Q: What does RPBE on rescaled r²SCAN geometries give for the V_Mo–Cl complex in Mo3Al (Pm-3n) (remark: not checked against measurements)?
A: The log10 of the vacancy concentration per host atom required to trap 50% of the Cl at 100 °C is -75.4, the log10 of the vacancy concentration per host atom required to trap 50% of the Cl at 400 °C is -42.4 and the log10 of the vacancy concentration per host atom required to trap 50% of the Cl at 800 °C is -27.1.

Task: estimate the DFT (r2SCAN) result for the V_Ni–Cl complex in Ni3Al (Pm-3m) (remark: not checked against measurements; run without spin, though r2SCAN would give the crystal moments; the small cell strains the interstitial, raising its energy).
Answer: log10 of the vacancy concentration per host atom required to trap 50% of the Cl at 100 °C -48.4, log10 of the vacancy concentration per host atom required to trap 50% of the Cl at 400 °C -27.0 and log10 of the vacancy concentration per host atom required to trap 50% of the Cl at 800 °C -17.0